Computed values

## MoPt2-type VPt2
r2SCAN results
nearest neighbours (Pt–Pt): 2.70 Å
nearest neighbours (V–Pt): 2.71 Å

## monoclinic FrUI6 in No. 5
r2SCAN+U results
net magnetic moment: 0.0 μB/atom